Q: What does r2SCAN give for Zr at the fcc Cu Σ5 (310)[001] symmetric tilt GB (most favorable segregation site, 1 solute per 0.81 nm²)?
A: The shortest Zr-Cu distance from the solute is 2.72 Å, the Bader charge of the Zr solute is 1.67 e and the Voronoi volume of the Zr solute is 15.3 Å³.

Task: estimate the HSE06 on r2SCAN geometries result for Co interstitial in a-GeSe2 (lowest-energy site per supercell, averaged over supercells) (remark: not checked against measurements; a learned potential made the glass; the guest binds to a flaw of the glass in some cells; this method may prefer other sites).
Answer: transition level above valence band (+2/0) 0.42 eV

Task: estimate the ωB97M-V//r2SCAN+rVV10 result for benzene adsorbed on α-cristobalite SiO2(101) with 4.9 single silanols per nm² (adsorbed as the whole molecule, 0.61 per square nanometre) (remark: the same calculation in r2SCAN+rVV10 missed its lab check).
Answer: adsorption energy (negative if bound) -0.57 eV

Task: estimate the HSE06 on r2SCAN geometries result for a Zn atom (bonded to 5 O at 1.98 to 2.26 Å) in amorphous InGaZnO_x (In/Ga/Zn molar ratio 2/1/1) (defect-free, melt-quenched sample 4) (remark: such values missed their lab check; a learned potential made the glass).
Answer: quadrupole coupling C_Q of ⁶⁷Zn -14.1 MHz

Task: estimate the scalar-relativistic ωB97M-V result for the H–Pt pair (neutral atoms, isolated) (lowest potential curve found, separated-atom asymptote set to zero) (remark: not checked against measurements; lacks spin-orbit coupling, which matters here).
Answer: interaction energy (1 Å apart) 4.256 eV, interaction energy (1.1 Å apart) 0.577 eV, interaction energy (1.2 Å apart) -1.564 eV and interaction energy (1.3 Å apart) -2.742 eV

Q: What does HSE06 on r2SCAN geometries give for an H atom (of a hydroxyl; nearest O at 0.979 and 1.98 Å; its O has In at 2.12 Å (which has 5 O), In at 2.40 Å (5 O)) at interstitial H (charge +1; as a hydroxyl; nearest metals In at 2.6 Å, In at 2.6 Å, In at 3.0 Å, Ga at 3.0 Å and Zn at 3.3 Å) in low-density amorphous InGaZnO4 (4.75 g/cm³) (remark: such values missed their lab check, which had only other elements; a learned potential made the glass)?
A: The quadrupole coupling C_Q of ²H is 0.257 MHz and the field-gradient asymmetry η is 0.05.

Task: estimate the r2SCAN ΔSCF on r2SCAN+rVV10 geometries result for a surface Ru atom (bonded to O and 9 Ru, and to Cl of the adsorbate; 1.1 Å below the adsorbate-free surface's top heavy atom; one of 2 alike) beside intact adsorbed ZrCl4 on Ru(0001) surface with a 1/4 ML p(2×2) oxygen adlayer in hcp hollow sites (at a coverage of 0.99/nm²) (remark: its lab check passed, but had no case like this).
Answer: core-level Ru 3d5/2 binding energy (from the Fermi level, calibrated to one measured line) 280.07 eV, core-level Ru 3d5/2 binding-energy shift (relative to the substrate's own line) 0.07 eV, initial-state part of the Ru 3d5/2 shift (relative to the substrate's own line) 0.17 eV and final-state (screening) part of the Ru 3d5/2 shift (relative to the substrate's own line) -0.10 eV

Q: What does r2SCAN+rVV10 give for monoclinic (P21/c) HfO2 where Y and Sc occupy 6.25% and 6.25% of the cation sites and compensating vacancies occupy 3.12% of the O sites (cell and ions relaxed to zero stress, single Hf28Y2Sc2O62 SQS cell)?
A: The mean Bader charge of Y is 2.25 e, the mean Bader charge of Hf is 2.72 e, the mean Bader charge of Sc is 2.10 e and the mean Bader charge of O is -1.37 e.

Q: What does HSE06-D3(BJ)//r2SCAN+rVV10 give for the reaction AsH3 → AsH2* + H* (opening one of the surface's Si-Ge bonds) on Si0.5Ge0.5(100)-(2×1), with one H on each dimer atom (1.22 nm² cell) (remark: r2SCAN+rVV10 missed its lab check on barriers; one random arrangement of the alloy)?
A: The activation barrier (from the adsorbed state) is 1.76 eV and the transition-state energy (relative to the separated reactants) is 1.40 eV.

Q: What does RPBE give for interstitial carbon at the 48.9° (1 -4 0)/(-10 -2 7) asymmetric Σ51 grain boundary in bcc Mo (ML-potential energy ranking 37 of 123 (1 = lowest energy), solute loading 0.81 atoms per nm²) (remark: not checked against measurements; the solute changed the boundary's structure)?
A: The segregation energy from its most stable site in bulk Mo (negative if bound) is -1.26 eV.

Task: estimate the RPBE//r2SCAN+rVV10 result for the etch step (*Si)SiI3 + H(g) → *Si• + SiHI3(g) (H• breaking the last Si-Si back bond) on Si(111) with one H on each top Si atom (surface unit cell of 1.15 nm²) (remark: r2SCAN+rVV10 missed its lab check on barriers; no saddle was found; semilocal DFT tends to lower or remove radicals' barriers; the barrier from the intact adsorbed state is unknown).
Answer: overall barrier (largest rise from any state to a later one, desorption included) 0.00 eV

Task: estimate the r2SCAN+rVV10 result for antipolar Pbca-ZrO2 with 18.8% of the host cations replaced by dysprosium and 4.69% of the oxygen sites left vacant to compensate (cell and ions relaxed to zero stress, single Zr26Dy6O61 SQS cell) (remark: not checked against measurements; the antipolar phase is strongly distorted; a more distorted form of the stress-free antipolar phase is lower).
Answer: shortest edge of the pseudocubic cell 5.103 Å, middle edge of the pseudocubic cell 5.162 Å and longest edge of the pseudocubic cell 5.260 Å

Task: estimate the r2SCAN result for Cl at the Mo(110)/α-quartz SiO2(0001) coincidence interface with O-terminated SiO2 (most favourable interstitial site, a single solute atom per 1.19 nm², 17:6 in-plane cell ratio, misoriented by 4.7°, SiO2 strained -0.9%/-4.3%) (remark: not checked against measurements; an idealized interface, with no sites tried inside the SiO2; the partner has distorted).
Answer: segregation energy from a substitutional site in bulk Mo (negative if bound) -4.47 eV

Q: What does LAK give for Mo2CoB2 (#71) (r2SCAN-optimized geometry with lattice parameters a < b < c)?
A: The ballistic conductance per area (across the (001) plane) is 0.589 ×10¹⁵ S/m², the ballistic conductance per area (across the (100) plane) is 0.739 ×10¹⁵ S/m², the ballistic conductance per area (across the (010) plane) is 0.843 ×10¹⁵ S/m², the ballistic conductance per area (across the (110) plane) is 0.765 ×10¹⁵ S/m², the ballistic conductance per area (across the (101) plane) is 0.721 ×10¹⁵ S/m² and the ballistic conductance per area (across the (011) plane) is 0.780 ×10¹⁵ S/m².

Task: estimate the r2SCAN result for the C–B complex (CN–BSi) in beta-Si3N4 (#176) (charge +1, C1 symmetry, local vibrational mode: the 2nd highest of 3) (remark: may lie within the host's longitudinal optical band).
Answer: share of the mode's kinetic energy (on the defect's B) 0.33, share of the mode's kinetic energy (on an N 1.49 Å from the defect's B) 0.09, share of the mode's kinetic energy (on an N 1.50 Å from the defect's B) 0.08, share of the mode's kinetic energy (on an N 1.48 Å from the defect's B) 0.04 and angle of the motion from the c axis (for the defect's B) 9 degrees

Q: What does B2GP-PLYP-D3(BJ)//ωB97X-D3(BJ) give for the gas-phase dissociative electron attachment e⁻ + GeF2(OH)2 → GeF2(OH) + OH⁻ (remark: not checked against measurements)?
A: The thermochemical threshold energy at 0 K is 2.71 eV.